Calculated properties

compound  space group  case  functional  remark  result
MoNi  Pmma  -  DFT-r2SCAN  -  density of electronic states g(E) within roughly 0.2 eV on either side of the Fermi level 0.845 states/eV per atom; average vF 3.382 10⁵ m/s
MgLaPtGe2  I-4m2  -  PET-OMat-S (machine-learned potential)  -  G_VRH 48.33 GPa; Young's modulus (Voigt–Reuss–Hill average) 122.9 GPa; C11 147.8 GPa; C12 54.63 GPa; C13 63.65 GPa; C33 148.8 GPa
Ir1 Li1 Te2  P-3m1  [11-20]–[1-100] shear strain: +6.75%  DFT (LDA)  -  frequency of the lowest Γ-point optical mode (negative values denote imaginary frequencies) 142.4 cm⁻¹
Li1 Ni9 Pd2  P-3m1  -  DFT-r2SCAN  -  ρ_calc 9.057 g/cc; average nearest-neighbor distance ⟨dNN⟩ 2.505 Å; cell parameter a 5.047 Å; c-axis lattice parameter 6.218 Å; mean distance between the nickel site and the 12 closest atoms 2.528 Å
Co1 Ru1 Ta1  P6_3/mmc  ε_[0001] = +1.5%, uniaxial  v2-sregTM  -  density of electronic states g(E) within roughly 0.2 eV on either side of the Fermi level 0.640 states/eV per atom
ordered Cd0.4Zn0.6Se  R3m  -  PET-OMAD-S (machine-learned potential)  -  volume 24.6 Å^3/atom
ZnS (zinc monosulfide)  P3m1  biaxial ε∥ = +2%, (10-10) plane  DFT-PBEsol  -  frequency of the lowest Γ-point optical mode (negative values denote imaginary frequencies) 27.03 cm⁻¹
Cl4 Cs2 F1 Zn1  P4/mmm  -  DFT-r2SCAN  -  ρ_calc 3.264 g/cc; average nearest-neighbor distance ⟨dNN⟩ 2.592 Å; cell parameter a 7.649 Å; c-axis lattice parameter 4.278 Å; mean F NN distance 2.139 Å; mean Cl NN distance 2.384 Å
Au1 Ni1 Y1 Zn1  R3m  -  HISS  -  density of electronic states g(E) within roughly 0.2 eV on either side of the Fermi level 0.438 states/eV per atom; average vF 6.933 10⁵ m/s; G_VRH 32.90 GPa; Young's modulus (Voigt–Reuss–Hill average) 88.27 GPa; C11 154.4 GPa; C12 84.83 GPa
Nb1 Ni1  P4/mmm  -  HISS  -  volume 13.8 Å^3/atom
Ta5As2P3  P-6m2  -  DFT-r2SCAN  doubtful  resistivity ρ at 300 K 23.4 μΩ-cm
ordered Mg0.375Zn0.625S0.875Se0.125  P3m1  -  DFT-PBEsol  -  Debye temperature derived from elastic moduli 326.2 K
Al3 Ir2 Pd1  P4/mmm  -  PET-OMat-S (machine-learned potential)  -  G_VRH 87.00 GPa; Young's modulus (Voigt–Reuss–Hill average) 226.6 GPa; C11 342.5 GPa; C12 107.0 GPa; C13 155.0 GPa; C33 221.5 GPa
Mg1 O3 V1  Cmcm  ε_[001] = -3%, uniaxial  PBEsol+U  -  net magnetization 0.20 Bohr magnetons per atom
ZnGa2SnN4  I-42m  -  DFT (LDA)  -  formation energy -0.47 eV atom⁻¹
I4 K1 Rb2 Tl1  P2/m  ε_[100] = +1.2%, uniaxial  DFT-PBEsol  -  theoretical band gap 3.34 eV